Simulation summary

| Compound | Symmetry | Functional | Density [g/cm³] | Mean distance to the nearest neighbour [Å] | Lattice constant a [Å] | Lattice constant c [Å] | Mean distance from the Sn site to its 4 nearest neighbours [Å] |
|---|---|---|---|---|---|---|---|
| rhombohedral Sn3Be2Se4Te | R3m | DFT (PBEsol) | 5.018 | 2.533 | 3.789 | 65.27 | 2.962 |